Computed values

formula	system	theory	remark	E_form vs. bulk [eV]
the Ru adatom on hcp Ru(0001)	in a larger cell of 150 sites, ideal cut	RPBE	not checked against measurements	1.24